First-principles data

r2SCAN gives IrIn2 intermetallic in Fm-3m a density of 10.93 g/cm³, an energy above competing phases of -17 meV/atom, a cohesive energy of 4.26 eV/atom and a states at Fermi level of 0.49 per eV per atom.